Computed values

We ran HSE06 hybrid DFT on Na3Sc3UTe8 [R-3m] and found that its calculated minimum direct band gap is 1.48 eV.
We ran HSE06 hybrid DFT on AcAlH6 [R-3m] and found that its calculated minimum direct band gap is 4.46 eV, its calculated band-gap energy (incl. SOC) is 3.53 eV and its calculated direct band gap with SOC is 4.46 eV.
When GeTeCl [P-1, triclinic] is calculated with HSE06 hybrid DFT, the calculated minimum direct band gap is 1.03 eV, the calculated band-gap energy (incl. SOC) is 0.49 eV and the calculated direct band gap with SOC is 0.98 eV.
When thallium protactinium vanadium oxide (TlPaVO₅) [C2/c, monoclinic] is calculated with HSE06 hybrid DFT, the calculated minimum direct band gap is 2.29 eV and the calculated band-gap energy (incl. SOC) is 2.21 eV.